Simulation summary

interstitial H in a stack of amorphous Al2O3 between Ru(0001) electrodes, 9.0 Å from the electrode's outer plane at interface 2, in the amorphous Al2O3, 10.5×10¹³ per cm²
functional: HSE
remark: one site in one model; includes a wider rearrangement of the stack; run without spin; only one void was searched; not checked against measurements
formation energy at the Fermi energy of the electrode, using the H$_2$ molecule as the chemical potential reference: -0.49 eV

bare Ag(111) surface, ordered monolayer of the thiol C10H5F17S (R-SH → RS* + ½ H2, R = 1H,1H,2H,2H-perfluorodecyl), areal density 2.78 nm⁻², 1-molecule supercell
functional: rev-vdW-DF2
remark: without the metal adatoms that real thiolates bind
N$_{gauche}$ in the tails: 0 per cell
average number of molecule–surface bonds: 2 per molecule
mean molecule–substrate sulfur–silver bond distance: 2.52 angstrom

gaseous InBr3(thf), thf: tetrahydrofuran
functional: PBE0-D3(BJ)
minimum In-Br distance from the central atom to a ligand: 2.461 angstrom
maximum In-Br distance between the central atom and its ligands: 2.479 angstrom
In-L bond length (L bound through O): 2.241 angstrom
intrinsic atomic orbital charge on the central In: 0.81 e
Bader charge of the central In atom: 1.53 e

gas-phase reaction B(NiPr2)3 → B(NHiPr)(NiPr2)2 + propene
functional: ωB97M(2)//PBE0-D3(BJ)
remark: not checked against measurements
ΔH$_{rxn}$ at 298 K: 37.9 kJ/mol

gaseous phenol, O atom (bonded to H and C), isolated molecule
functional: PBEsol ΔSCF on r²SCAN+rVV10 geometries
O 1s photoelectron peak position on a vacuum-referenced binding-energy scale calibrated with one experimental line: 539.38 eV
ΔBE(O 1s) vs. gas-phase H$_2$O (reference O bonded to 2 H): -0.52 eV

unsupported 8-cation-layer ZrO$_2$ (001) slab cleaved from the tetragonal P42/nmc phase, pristine surface, indexed using lattice parameters 3.6, 3.6 and 5.2 Å
functional: PBEsol on r²SCAN+rVV10 geometries
remark: not checked against measurements
E$_{surf}$ (mean of both faces): 1.35 J/m^2
ΔE$_{tot}$ w.r.t. the bulk P21/c phase: 351.8 meV per cation
parent-crystal ΔE vs. bulk monoclinic (P21/c): 78.7 meV per cation
magnitude of the vacuum potential step across the slab: 0.00 eV

the gas-phase dissociative electron attachment e⁻ + Mo(iPrCp)2H2 → Mo(iPrCp)H2 + iPrCp⁻
functional: B2GP-PLYP-D3(BJ)//ωB97X-D3(BJ)
remark: not checked against measurements
0 K thermochemical threshold energy: 3.78 eV

Cu2O(100) with 5.6 bridging OH per nm² (a model of copper's native oxide), H2 adsorbed on a full inhibitor layer of bis(dimethylamino)dimethylsilane (bound by SiMe2(NMe2)2 + H* → SiC4H12N* + C2H7N; 1.4 per nm²), 1.43 nm² cell
functional: r²SCAN+rVV10
change in the cell's dipole moment on adsorption (positive if its positive end points outward): -0.03 e Å
vibrational zero-point term in the adsorption energy: 0.07 eV
molar entropy of adsorption (harmonic) at 250 °C and 1 bar: -81 J/(mol K)